Within rev-vdW-DF2, the reaction AlCl3I* → AlCl3* + I* on Al-terminated θ-CuAl2(001) is found to have a dTS(Al-I), breaking bond of 3.40 angstrom, an abs(ν_imag) at the TS, rigid slab of 14 cm⁻¹ and a ΔZPE‡ (forward) of 0.00 eV. the aqueous cleavage of the Zr-N bond of Zr(OH)3-NH2 (a cluster model of the oxidised surface of a nitride of Zr) by acid hydrolysis with H3O⁺ (3 further explicit waters, etchant at 1 mol/L, hydrolysis) was studied in r2SCAN-D4/SMD//B3LYP-D4 (remark: this method missed its lab check; includes the metal's uptake of water; the metal may hold too few waters), where its ΔGRC relative to isolated reactants (T = 25 °C) equals -118.1 kJ mol⁻¹, its free energy change from the separate reactants to the Zr-N bond-breaking transition state at 25 °C equals -69.1 kJ mol⁻¹ and its Gibbs energy ΔG of the post-reactive complex relative to the reactants at infinite separation (25 °C) equals -110.3 kJ mol⁻¹. Slip by [100] on (010) in tetragonal NbAs [I4_1md] (glide plane in the 1.73 Å interlayer gap) was studied in PBEsol on r2SCAN geometries (remark: not checked against measurements), where its unstable stacking fault energy γ_usf with relaxation only normal to the slip plane equals 2452 mJ/m². Within LAK on r2SCAN geometries, a Zn atom (bonded to 5 O; 3.71 Å from the defect) at interstitial H (charge -1; as H on metal; nearest metals Zn at 1.6 Å, Ga at 2.6 Å, Zn at 2.6 Å, Zn at 3.0 Å and Ga at 3.1 Å) in amorphous ternary oxide containing gallium and zinc in a mole ratio of 1 to 1 (remark: such values missed their lab check; a learned potential made the glass; usually not the lowest form at this charge) is found to have a nuclear quadrupole coupling constant C_Q of ⁶⁷Zn of 15.4 MHz.